DFT results

Sr<sub>6</sub>SbP<sub>3</sub> in P2<sub>1</sub>/m by HSE06 + SOC => intrinsic Seebeck coefficient along the direction of highest electrical conductivity at 900 K 365 uV/K, S (undoped, second-best conducting axis, 900 K) -812 uV/K, S (undoped, third-best conducting axis, 900 K) -828 uV/K
La2N2Se in C2/c by r2SCAN + SOC (remark: The undoped crystal's own electrons and holes change the coefficient by 10 μV/K or more up to 10¹⁹ per cm³ at 900 K, and the second set's often at heavier doping and lower temperature too. Those values hang on the gap, and on giving electrons and holes the same relaxation time. r2SCAN usually makes a gap too narrow. HSE06 gives these bands a gap of 1.28 eV) => intrinsic Seebeck coefficient along the direction of highest electrical conductivity at 600 K 476 uV/K, intrinsic Seebeck coefficient along the direction of highest electrical conductivity at 900 K 393 uV/K, S (undoped, second-best conducting axis, 600 K) -522 uV/K, S (undoped, second-best conducting axis, 900 K) -381 uV/K, S (undoped, third-best conducting axis, 600 K) -496 uV/K, S (undoped, third-best conducting axis, 900 K) -358 uV/K